Calculated properties

rock-salt SrO in Fm-3m, Pb substituting for Sr, 1 in 16; MACE-MPA-0 (machine-learned potential); substitution energy 3.3 eV